Computed values

[GGA-PBEsol] CsMn2Sb2 (I4/mmm, No. 139): mean atomic volume = 27.2 Å³ per atom
[r²SCAN] Eu2GeRu (Amm2, No. 38): ρ = 7.86 g cm⁻³, energy relative to the most stable decomposition products = 133 meV/atom, cohesive energy (E_coh) = 4.02 eV/atom, electronic DOS g(E_F) = 0.95 per eV per atom